According to LDA, CoPt7 (Fm-3m) (ε_biax = +2% in the (001) plane) has a mean in-plane stress, positive in tension of 5.794 GPa. At the HSE06 level, CoRu5Sn6 (C2/m) (+2.4% biaxial strain in the (001) plane) (remark: doubtful) shows a mean in-plane stress, positive in tension of 5.053 GPa. According to PBEsol, NiCuAl2 (P4/mmm) (ε_biax = +2% in the (001) plane) (remark: doubtful) has a mean in-plane stress, positive in tension of 3.477 GPa. At the PBEsol level, CrIr7 (Fm-3m) (+3% biaxial strain in the (111) plane, other dimensions held) shows a mean in-plane stress, positive in tension of 22.15 GPa. According to PBEsol, ordered CdS0.2Se0.2Te0.6 (Cm) (ε_biax = +4.5% in the (001) plane) has a mean in-plane stress, positive in tension of 1.843 GPa. According to r2SCAN, CrSi (P213) ((111) plane strained biaxially by +3%, remaining dimensions unchanged) has a mean in-plane stress, positive in tension of 13.62 GPa. According to HSE06, UPt4B (P6/mmm) (ε_biax = +0.5% in the (11-20) plane) has a mean in-plane stress, positive in tension of 1.621 GPa. According to r2SCAN, AgPtAu6 (I4/mmm) (+1.5% biaxial strain in the (110) plane) has a mean in-plane stress, positive in tension of 1.514 GPa. According to PBEsol, LaAsO4 (I41/amd) (-3% biaxial strain in the (001) plane) has a mean in-plane stress, positive in tension of -6.302 GPa. According to PBEsol, K2LiScBr6 (I4/m) ((001) plane strained biaxially by +1.5%, remaining dimensions unchanged) has a mean in-plane stress, positive in tension of 0.648 GPa. At the r2SCAN level, cubic perovskite BaTiO3 ((001) plane strained biaxially by -2.4%, remaining dimensions unchanged) shows a mean in-plane stress, positive in tension of -11.92 GPa. According to r2SCAN, PbMgSn3Se2Te3 (Amm2) (-0.5% biaxial strain in the (001) plane) has a mean in-plane stress, positive in tension of -0.645 GPa. At the PBEsol level, NaSbS2 (C2/m) (ε_biax = +3% in the (001) plane) shows a mean in-plane stress, positive in tension of 2.691 GPa. At the r2SCAN level, ordered Ga0.5Al0.5Bi (Pmm2) (ε_biax = -3% in the (001) plane) shows a mean in-plane stress, positive in tension of -2.267 GPa. At the SevenNet-0 (machine-learned potential) level, MnFe4Pt3 (Pm) ((001) plane strained biaxially by +2%, remaining dimensions unchanged) (remark: doubtful) shows a mean in-plane stress, positive in tension of 3.794 GPa. At the PBEsol level, ordered InAs0.875Sb0.125 (P-4m2) (ε_biax = +3.6% in the (001) plane) shows a mean in-plane stress, positive in tension of 2.207 GPa. At the PBEsol level, InGa3N3Sb (Cm) ((001) plane strained biaxially by +2.4%, remaining dimensions unchanged) shows a mean in-plane stress, positive in tension of 2.914 GPa. According to r2SCAN, Sc5InN6 (P4/mmm) (ε_biax = -2% in the (001) plane) has a mean in-plane stress, positive in tension of -9.841 GPa. According to PBEsol, MnN (I4/mmm) (+2% biaxial strain in the (001) plane) has a mean in-plane stress, positive in tension of 9.314 GPa. At the PBEsol level, stannite Cu2CdGeSe4 ((001) plane strained biaxially by +2%, remaining dimensions unchanged) (remark: doubtful) shows a mean in-plane stress, positive in tension of 2.584 GPa. According to WC, ScMnPt2 (P4/mmm) (-3.6% biaxial strain in the (001) plane, other dimensions held) has a mean in-plane stress, positive in tension of -16.36 GPa. At the r2SCAN level, TaCo (Pm-3m) (ε_biax = -1% in the (001) plane) (remark: not the ground state) shows a mean in-plane stress, positive in tension of -3.359 GPa. At the r2SCAN level, Ru2FeAl (Fm-3m) (+1.6% biaxial strain in the (110) plane, other dimensions held) (remark: not the ground state) shows a mean in-plane stress, positive in tension of 8.189 GPa. According to PBEsol, PtS (P42/m) ((100) plane strained biaxially by +2%, remaining dimensions unchanged) has a mean in-plane stress, positive in tension of 6.760 GPa. According to PBEsol, In8Ge3 (C2/m) (ε_biax = +1.2% in the (001) plane) has a mean in-plane stress, positive in tension of 1.024 GPa. At the r2SCAN level, Sn3Ge12Si (R3m) (+1.6% biaxial strain in the (0001) plane) shows a mean in-plane stress, positive in tension of 2.203 GPa. According to r2SCAN, HfV3O6 (R-3) ((0001) plane strained biaxially by -2.4%, remaining dimensions unchanged) has a mean in-plane stress, positive in tension of -9.495 GPa. At the PET-OMat-S+D3(BJ) (machine-learned potential) level, Ac4SiGeI4 (P2/m) (+2.4% biaxial strain in the (001) plane, other dimensions held) shows a mean in-plane stress, positive in tension of 1.418 GPa. At the r2SCAN level, Pd5PbAs (P4/mmm) (ε_biax = -2.4% in the (001) plane) shows a mean in-plane stress, positive in tension of -5.367 GPa. At the PBEsol level, Sr2TaNO3 (Immm) ((001) plane strained biaxially by +3%, remaining dimensions unchanged) shows a mean in-plane stress, positive in tension of 9.355 GPa. At the PBEsol level, MgZn2 (C2/c) (ε_biax = +1.5% in the (001) plane) (remark: doubtful) shows a mean in-plane stress, positive in tension of 1.915 GPa. At the mBEEF level, HgAsSb (P3m1) (ε_biax = +2% in the (0001) plane) shows a mean in-plane stress, positive in tension of 0.558 GPa.